Computed values

Formula & Space group & Case & Functional & Remark & Result \\
\hline
antipolar orthorhombic (Pbca) ZrO2 with Al on 12.5% of the cation sites and compensating vacancies on 3.12% of the O sites & - & clamped to the polar phase's (001) plane at 0% biaxial strain, in its own lowest orientation, one quasi-random Zr28Al4O62 cell & LDA & not checked against measurements & energy with respect to the monoclinic-phase film 51.5 meV per formula unit \\
Si diffusion along the Σ5 (210)[001] symmetric tilt grain boundary in bcc Mo & - & - & RPBE & the same calculation in r2SCAN missed its lab check & E$_m$ of the substitutional Si–Mo vacancy pair along [001] 1.51 eV; E$_m$ of the substitutional Si–Mo vacancy pair along [1$\bar{2}$0] 2.56 eV; activation energy for migration of the Si interstitial or interstitialcy along [001] 1.33 eV \\
ordered In$_{0.5}$Ga$_{0.5}$As & - & In primary knock-on atom (PKA), CuAu-type ordered zincblende, As_4 first-neighbour shell, 144 atoms, T = 0 K, direction about 3° from [100] and 56° to the closest bond, passing 1.9 Å from the As atom 4.5 Å ahead, one MD run with a 18.8 eV recoil & r²SCAN molecular dynamics & - & ΔE$_{pot}$ at 74.69 fs (relative to the pristine crystal) 8.96 eV; ΔE$_{pot}$ at 113.37 fs (relative to the pristine crystal) 10.57 eV; ΔE$_{pot}$ at 165.99 fs (relative to the pristine crystal) 12.75 eV; ΔE$_{pot}$ at 249.26 fs (relative to the pristine crystal) 13.87 eV; ΔE$_{pot}$ at 376.76 fs (relative to the pristine crystal) 11.09 eV; ΔE$_{pot}$ at 556.76 fs (relative to the pristine crystal) 10.12 eV \\
WF$_6$ on unpassivated, bare Au(111) & - & associative (non-dissociative) adsorption at 0.86 nm⁻² & r²SCAN+rVV10 & the real surface's reconstruction is left out & Q$_{Bader}$(adsorbate), net -0.17 e; adsorbate-induced work function change 0.20 eV \\
cubic Y$_2$O$_3$ & - & complex of O-site N and Y-site Al (NO–AlY), charge +3, on the Y site with 6 O at 2.25 to 2.33 Å, atom: Al with 3 O at 1.76 to 1.78 Å and 1 N at 1.91 Å, part of the defect & HSE06 ΔSCF on r²SCAN geometries & such values missed their lab check, which had only other elements & ΔE$_B$(Al 2p) relative to Al_Y (q = 0) 0.35 eV \\
amorphous InGaZnO_x (In/Ga/Zn molar ratio 2/3/1) & - & Zn atom (neighbours O at 1.92, 1.93, 1.98 and 2.08 Å; nearest metal Ga at 2.84 Å), pristine, quenched model 6 & LAK ΔSCF on r²SCAN geometries & not checked against measurements; a learned potential made the glass & Zn 2p core-level shift (CLS) from the mean Zn binding energy in the pristine film 0.19 eV \\
O vacancy near the interface of monoclinic-phase HfO$_2$(001) on an amorphous SiO$_2$ layer & - & 0.8 Å into the monoclinic HfO2 from interface 2, total charge 0, reaction: among the atoms of the O vacancy + H2, a step that forms Hf-H & r2SCAN & one path at one site in one model; not checked against measurements & ΔE$_{FS}$ vs. neutral site + H$_2$(g) -2.10 eV \\
SiH$_2$Cl(ads) on Si-terminated t-MoSi$_2$(112) (Br precoverage = 6.5 nm⁻²) & - & simulation cell of 1.24 nm² in the surface plane & rev-vdW-DF2 & this method missed its lab check on clean surfaces; the surface itself rearranges; the layer rearranges into a higher form than its reference, and a lower one may exist; the layer has a lower arrangement that the search missed & formation energy referenced to gas-phase SiH$_4$, HCl and H$_2$ -0.84 eV \\
elementary step CHCHCCCHCHC* + * → CCHCHCC* + C$_2$H$_2$* on Ir(100) & - & - & RPBE//rev-vdW-DF2 & - & activation energy from the adsorbed reactant 1.36 eV \\
diamond cubic Si & Fd$\bar{3}$m & substitutional Se impurity (SeSi), charge-neutral & PBEsol & rough, as its electronic state depends on the k-points & interatomic separation r(Se-Si) for the 4 Si atoms closest to Se 2.54 Å \\
reaction Ru(dmpd)2* → Ru(dmpd)* + dmpd* on Ru(0001) precovered with 1.3 dmpd per nm² & - & 1.59 nm² cell, dmpd: 2,4-dimethylpentadienyl & RPBE//rev-vdW-DF2 & any barrier to entering the layer is left out; the saddle is mainly another motion than the bond's breaking & E$_{TS}$ relative to the gas-phase reactant 3.17 eV \\
ordered Mg$_{0.75}$Cd$_{0.25}$Te & P$\bar{4}$3m & Cd-site Pb (PbCd), atomically ordered alloy & HSE06 & - & minimum Pb–Te interatomic distance in charge state +2 2.88 Å; distance of the Pb atom from the lattice site, charge +2 0.00 Å; minimum Pb–Te interatomic distance in charge state +1 2.97 Å; distance of the Pb atom from the lattice site, charge +1 0.00 Å; minimum Pb–Te interatomic distance in charge state 0 3.07 Å; distance of the Pb atom from the lattice site, charge 0 0.01 Å \\